Crystal & Method & Remark & Result \\
\hline
Ge–Zn0.6875Mg0.3125S0.625Te0.375 heterointerface, (110) orientation, at the in-plane lattice constant of Ge & HSE06+SOC & - & barrier height for holes going from Ge to Zn0.6875Mg0.3125S0.625Te0.375 1.250 eV; computed band gap of Ge 0.716 eV; computed band gap of Zn0.6875Mg0.3125S0.625Te0.375 2.161 eV \\
BiScO3–YScxIn1−xO3 (x = 0.75) heterointerface, (001) orientation, at the in-plane lattice constant of BiScO3 & a dielectric-dependent hybrid+SOC & - & barrier height for holes going from BiScO3 to YSc0.75In0.25O3 0.840 eV; computed band gap of BiScO3 3.488 eV; computed band gap of YSc0.75In0.25O3 6.437 eV \\
AlN–AlxGa1−xN (x = 0.6875) heterointerface, (10−10) orientation, at the in-plane lattice constant of AlN & HSE06+SOC & this method failed a lab check: barrier for holes & barrier height for holes going from AlN to Al0.6875Ga0.3125N -0.285 eV \\
MgxZn1−xO (x = 0.25)–MgxZn1−xO (x = 0.125) heterointerface, (0001) orientation, at the in-plane lattice constant of Mg0.25Zn0.75O & HSE06+SOC & this method failed a lab check: barrier for holes & barrier height for holes going from Mg0.25Zn0.75O to Mg0.125Zn0.875O -0.102 eV \\
InxGa1−xP (x = 0.25)–Hg0.125Zn0.875S0.6875Se0.3125 heterointerface, (110) orientation, at the in-plane lattice constant of GaAs & HSE06+SOC & - & barrier height for holes going from In0.25Ga0.75P to Hg0.125Zn0.875S0.6875Se0.3125 0.650 eV; computed band gap of In0.25Ga0.75P 1.899 eV; computed band gap of Hg0.125Zn0.875S0.6875Se0.3125 2.153 eV \\
β-(AlxGa1−x)2O3 (x = 0.625)–β-(AlxGa1−x)2O3 (x = 0.375) heterointerface, (010) orientation, at the in-plane lattice constant of β-Al0.75Ga1.25O3 & a dielectric-dependent hybrid+SOC & this method failed a lab check: barrier for holes & barrier height for holes going from β-Al1.25Ga0.75O3 to β-Al0.75Ga1.25O3 -0.078 eV \\
LaLuO3–PbHfxSn1−xO3 (x = 0.75) heterointerface, (001) orientation, at the in-plane lattice constant of BaSnO3 & a dielectric-dependent hybrid+SOC & - & barrier height for holes going from LaLuO3 to PbHf0.75Sn0.25O3 -0.251 eV; computed band gap of LaLuO3 6.608 eV; computed band gap of PbHf0.75Sn0.25O3 3.322 eV \\
CaxPb1−xSnO3 (x = 0.5)–BaxSr1−xTiO3 (x = 0.5) heterointerface, (001) orientation, at the in-plane lattice constant of Ba0.5Sr0.5TiO3 & a dielectric-dependent hybrid+SOC & - & barrier height for holes going from Ca0.5Pb0.5SnO3 to Ba0.5Sr0.5TiO3 0.513 eV; computed band gap of Ca0.5Pb0.5SnO3 3.452 eV; computed band gap of Ba0.5Sr0.5TiO3 3.286 eV \\
KTaO3–SrZrxSn1−xO3 (x = 0.75) heterointerface, (001) orientation, at the in-plane lattice constant of PbSnO3 & a dielectric-dependent hybrid+SOC & - & barrier height for holes going from KTaO3 to SrZr0.75Sn0.25O3 0.535 eV; computed band gap of KTaO3 3.604 eV; computed band gap of SrZr0.75Sn0.25O3 6.299 eV \\
ZnO–MgxZn1−xO (x = 0.125) heterointerface, (0001) orientation, at the in-plane lattice constant of ZnO & HSE06+SOC & this method failed a lab check: barrier for holes & barrier height for holes going from ZnO to Mg0.125Zn0.875O 0.104 eV \\
NaTaO3/K0.5Ag0.5NbO3 on K0.5Ag0.5NbO3(001) & a dielectric-dependent hybrid+SOC & - & barrier height for holes going from NaTaO3 to K0.5Ag0.5NbO3 -0.481 eV; computed band gap of NaTaO3 4.155 eV; computed band gap of K0.5Ag0.5NbO3 2.731 eV \\
InP/Hg0.5Mg0.5S0.875Se0.125 on InP(110) & HSE06+SOC & - & barrier height for holes going from InP to Hg0.5Mg0.5S0.875Se0.125 0.671 eV; computed band gap of InP 1.384 eV; computed band gap of Hg0.5Mg0.5S0.875Se0.125 1.852 eV \\
β-Al1.5Ga0.5O3/β-Ga2O3 on β-Al1.5In0.25Ga0.25O3(010) & a dielectric-dependent hybrid+SOC & this method failed a lab check: barrier for holes & barrier height for holes going from β-Al1.5Ga0.5O3 to β-Ga2O3 -0.159 eV \\
AlN–AlxGa1−xN (x = 0.125) heterointerface, (0001) orientation, at the in-plane lattice constant of Al0.0625Ga0.9375N & HSE06+SOC & this method failed a lab check: barrier for holes & barrier height for holes going from AlN to Al0.125Ga0.875N -0.419 eV \\
In0.0625Ga0.9375As0.6875Sb0.3125–HgxZn1−xSe (x = 0.5) heterointerface, (110) orientation, at the in-plane lattice constant of InP & HSE06+SOC & - & barrier height for holes going from In0.0625Ga0.9375As0.6875Sb0.3125 to Hg0.5Zn0.5Se 0.793 eV; computed band gap of In0.0625Ga0.9375As0.6875Sb0.3125 0.559 eV; computed band gap of Hg0.5Zn0.5Se 0.850 eV \\
YScO3–K0.5Na0.5Ta0.25Nb0.75O3 heterointerface, (001) orientation, at the in-plane lattice constant of YScO3 & a dielectric-dependent hybrid+SOC & - & barrier height for holes going from YScO3 to K0.5Na0.5Ta0.25Nb0.75O3 -0.050 eV; computed band gap of YScO3 6.718 eV; computed band gap of K0.5Na0.5Ta0.25Nb0.75O3 3.186 eV \\
KTaxNb1−xO3 (x = 0.75)–BaxPb1−xSnO3 (x = 0.5) heterointerface, (001) orientation, at the in-plane lattice constant of PrScO3 & a dielectric-dependent hybrid+SOC & - & barrier height for holes going from KTa0.75Nb0.25O3 to Ba0.5Pb0.5SnO3 -0.060 eV; computed band gap of KTa0.75Nb0.25O3 3.356 eV; computed band gap of Ba0.5Pb0.5SnO3 3.124 eV \\
Ge–Zn0.625Cd0.375S0.375Se0.625 heterointerface, (110) orientation, at the in-plane lattice constant of GaAs & HSE06+SOC & - & barrier height for holes going from Ge to Zn0.625Cd0.375S0.375Se0.625 1.585 eV; computed band gap of Ge 0.711 eV; computed band gap of Zn0.625Cd0.375S0.375Se0.625 2.113 eV \\
Sr0.5Pb0.5Zr0.25Ti0.75O3/LaAl0.25Sc0.75O3 on KTaO3(001) & a dielectric-dependent hybrid+SOC & - & barrier height for holes going from Sr0.5Pb0.5Zr0.25Ti0.75O3 to LaAl0.25Sc0.75O3 0.884 eV; computed band gap of Sr0.5Pb0.5Zr0.25Ti0.75O3 2.647 eV; computed band gap of LaAl0.25Sc0.75O3 6.283 eV \\
AlxGa1−xN (x = 0.25)–InxGa1−xN (x = 0.0625) heterointerface, (10−10) orientation, at the in-plane lattice constant of ZnO & HSE06+SOC & this method failed a lab check: barrier for holes & barrier height for holes going from Al0.25Ga0.75N to In0.0625Ga0.9375N -0.170 eV \\
β-Al1.5In0.25Ga0.25O3–β-(AlxGa1−x)2O3 (x = 0.25) heterointerface, (001) orientation, at the in-plane lattice constant of β-Ga2O3 & a dielectric-dependent hybrid+SOC & this method failed a lab check: barrier for holes & barrier height for holes going from β-Al1.5In0.25Ga0.25O3 to β-Al0.5Ga1.5O3 -0.299 eV \\
Ba0.5Pb0.5Sn0.5Ti0.5O3/LaScO3 on Ba0.5Pb0.5Sn0.5Ti0.5O3(001) & a dielectric-dependent hybrid+SOC & - & barrier height for holes going from Ba0.5Pb0.5Sn0.5Ti0.5O3 to LaScO3 0.261 eV; computed band gap of Ba0.5Pb0.5Sn0.5Ti0.5O3 4.089 eV; computed band gap of LaScO3 6.184 eV \\
Zn0.375Mg0.625S0.5Te0.5–Al0.25Ga0.75P0.25Sb0.75 heterointerface, (110) orientation, at the in-plane lattice constant of InP & HSE06+SOC & - & barrier height for holes going from Zn0.375Mg0.625S0.5Te0.5 to Al0.25Ga0.75P0.25Sb0.75 -1.399 eV; computed band gap of Zn0.375Mg0.625S0.5Te0.5 2.599 eV; computed band gap of Al0.25Ga0.75P0.25Sb0.75 1.061 eV \\
AgTaO3–BaSnO3 heterointerface, (001) orientation, at the in-plane lattice constant of NdScO3 & a dielectric-dependent hybrid+SOC & - & barrier height for holes going from AgTaO3 to BaSnO3 1.072 eV; computed band gap of AgTaO3 3.193 eV; computed band gap of BaSnO3 3.632 eV \\